Simulation summary

- double perovskite Ba2NbO6Sc, element: O, temperature: 1200, vacancies: 2: PET-MAD, by classical dynamics (remark: an upper limit) log₁₀ D*(O) (value or upper bound, 1200 K, 2% O vacancies, uMLIP MD) -7.09 cm²/s, log₁₀ σ_O (ionic, 1200 K, 2% of O sites vacant, universal-potential MD, value or upper limit) -1.90 S/cm